clean Si(111)-2×2 with adatoms, band of the rock of GeH3 bonded to Si (2 modes per cell) at the reacting site after the step GeH4(g) → GeH3* + H* (at an adatom and the nearest rest atom (bare Si and bare Si)), computational cell 1.5 nm² in area | r²SCAN+rVV10 (remark: the product may have lower forms) | harmonic wavenumber of the band's lowest mode: 443 cm-1 | harmonic wavenumber of the band's highest mode: 452 cm-1